1. MgCd₃HgTe₅ in Imm2, neutral tellurium vacancy defect (VTe) (site 3 of 5), 30-atom host supercell, chemical potentials taken from the elemental phases: PET-OMat-S (machine-learned potential) formation enthalpy 2.79 eV
2. Sc₃B₅N₈ in Cm: r²SCAN (remark: doubtful) m_h* (harmonic average over directions) 1.238 m₀
3. Ga₂Al₂PAs₃ in P-4m2, neutral aluminum-on-arsenic antisite (AlAs) (next to 2 Al and 2 Ga), biaxially strained by +0.5% in the (001) plane (ordered-cell indices), supercell of 32 atoms, chemical potentials of the pure elements: DFT-LDA (remark: doubtful: it includes the strain energy of another functional's geometry) formation enthalpy 2.86 eV
4. SnGe₂SiO₈ in P2, neutral oxygen vacancy defect (VO) (next to 2 Ge and 1 Sn), 24-atom host supercell, chemical potentials taken from the elemental phases: MACE-MPA-0 (machine-learned potential) formation enthalpy 4.34 eV
5. Ni₂Ge₃ (10-10) in P-3m1, 7.0 Å thick film: GGA-PBE E_surf 0.97 J/m²
6. ordered Cs₀.₇₅Rb₀.₂₅F in Pm-3m: r²SCAN a 5.934 Å
7. Al2AsBi in R3m, (11-20) surface, 8.5 Å film: HSE computed bandgap 1.19 eV
8. tetragonal SrTiO₃ (100) in I4/mcm, 8.3 Å thick film: rigid-ion Morse (force field) (remark: doubtful) E_surf 1.62 J/m²